Calculated properties

Compound & Space group & Method & Result \\
\hline
AgAuZn5 & P4/mmm & r2SCAN & occupation n_4d per Ag atom 9.8; Ag 4d-band center vs. E$_{F}$ (occupied states) -5.63 eV; occupation n_5d per Au atom 9.8; Au 5d-band center vs. E$_{F}$ (occupied states) -5.16 eV; occupation n_3d per Zn atom 10; Zn 3d-band center vs. E$_{F}$ (occupied states) -7.76 eV \\
Ti$_{3}$AuAl$_{2}$ & P4/mmm, No. 123 & r2SCAN & occupation n_3d per Ti atom 3.0; Ti 3d-band center vs. E$_{F}$ (occupied states) -1.57 eV; occupation n_5d per Au atom 9.6; Au 5d-band center vs. E$_{F}$ (occupied states) -5.37 eV; occupation n_3p per Al atom 2.5; Al 3p-band center vs. E$_{F}$ (occupied states) -3.02 eV \\
RbBe$_{2}$ScCl$_{8}$ & R-3, No. 148 & r2SCAN+rVV10 & occupation n_4p per Rb atom 6.0; occupied Rb 4p band center relative to the valence band maximum -8.58 eV; occupation n_3d per Sc atom 1.4; occupation n_3p per Cl atom 5.4; occupied Cl 3p band center relative to the valence band maximum -2.02 eV \\
La$_{6}$CrSn$_{2}$S$_{14}$ & P1, No. 1 & r2SCAN & occupation n_5d per La atom 1.7; occupation n_4f per La atom 0.2; occupied La 4f band center relative to the valence band maximum -2.73 eV; occupation n_3d per Cr atom 4.7; occupied Cr 3d band center relative to the valence band maximum -1.98 eV; occupation n_5s per Sn atom 1.1 \\
Ag$_{8}$Zn$_{4}$In & C2/m, No. 12 & r2SCAN & occupation n_5p per In atom 3.1; In 5p-band center vs. E$_{F}$ (occupied states) -3.31 eV \\
Bi$_{2}$(AsO$_{5}$)(OH) & Cm, No. 8 & r2SCAN & occupation n_4s per As atom 0.6; occupied As 4s band center relative to the valence band maximum -9.11 eV; occupation n_4p per As atom 1.2; occupied As 4p band center relative to the valence band maximum -5.31 eV; occupation n_2p per O atom 5.0; occupied O 2p band center relative to the valence band maximum -2.74 eV \\
LaCe2Pd4Ge2Si2 & Immm & r2SCAN & occupation n_4f per Ce atom 1.1; Ce 4f-band center vs. E$_{F}$ (occupied states) -0.38 eV; occupation n_4d per Pd atom 9.2; Pd 4d-band center vs. E$_{F}$ (occupied states) -3.72 eV; occupation n_4s per Ge atom 1.3; Ge 4s-band center vs. E$_{F}$ (occupied states) -8.53 eV \\
C$_{14}$H$_{12}$N$_{6}$S$_{2}$ & P-1, No. 2 & r2SCAN+rVV10 & occupation n_2p per C atom 2.7; occupied C 2p band center relative to the valence band maximum -5.49 eV; occupation n_1s per H atom 0.7; occupied H 1s band center relative to the valence band maximum -6.41 eV; occupation n_2p per N atom 3.4; occupied N 2p band center relative to the valence band maximum -4.54 eV \\
PaZrN$_{3}$ & C2/m, No. 12 & r2SCAN & occupation n_6d per Pa atom 1.8; occupied Pa 6d band center relative to the valence band maximum -3.44 eV; occupation n_5f per Pa atom 1.6; occupied Pa 5f band center relative to the valence band maximum -1.80 eV; occupation n_4d per Zr atom 2.0; occupied Zr 4d band center relative to the valence band maximum -3.03 eV \\
SnV$_{4}$O$_{12}$ & C2, No. 5 & r2SCAN & occupation n_2p per O atom 4.7; occupied O 2p band center relative to the valence band maximum -2.14 eV \\
IrPd2Al4 & Cmmm & r2SCAN & occupation n_5d per Ir atom 8.2; Ir 5d-band center vs. E$_{F}$ (occupied states) -3.18 eV; occupation n_4d per Pd atom 9.3; Pd 4d-band center vs. E$_{F}$ (occupied states) -4.32 eV; occupation n_3p per Al atom 2.1; Al 3p-band center vs. E$_{F}$ (occupied states) -4.05 eV \\
Sc4RhAu2Zn & R-3m & r2SCAN & occupation n_3d per Zn atom 9.9; Zn 3d-band center vs. E$_{F}$ (occupied states) -7.35 eV \\
ScTi$_{2}$GaC & P4/mmm, No. 123 & r2SCAN & occupation n_3d per Sc atom 1.9; Sc 3d-band center vs. E$_{F}$ (occupied states) -2.45 eV; occupation n_3d per Ti atom 2.8; Ti 3d-band center vs. E$_{F}$ (occupied states) -2.08 eV; occupation n_4s per Ga atom 1.2; Ga 4s-band center vs. E$_{F}$ (occupied states) -6.80 eV \\
SrMgAu4Zn2 & R-3m & r2SCAN & occupation n_5d per Au atom 9.8; Au 5d-band center vs. E$_{F}$ (occupied states) -4.81 eV; occupation n_3d per Zn atom 10; Zn 3d-band center vs. E$_{F}$ (occupied states) -7.59 eV \\
Ag$_{3}$ScSb$_{3}$Se$_{8}$ & R-3m, No. 166 & r2SCAN & occupation n_4d per Ag atom 9.8; Ag 4d-band center vs. E$_{F}$ (occupied states) -3.97 eV; occupation n_3d per Sc atom 1.6; occupation n_5s per Sb atom 1.9; Sb 5s-band center vs. E$_{F}$ (occupied states) -8.78 eV; occupation n_5p per Sb atom 2.4 \\
PdSn & P6$_{3}$/mmc, No. 194 & r2SCAN & occupation n_4d per Pd atom 9.3; Pd 4d-band center vs. E$_{F}$ (occupied states) -3.56 eV; occupation n_5s per Sn atom 1.5; Sn 5s-band center vs. E$_{F}$ (occupied states) -7.37 eV; occupation n_5p per Sn atom 2.5; Sn 5p-band center vs. E$_{F}$ (occupied states) -3.15 eV \\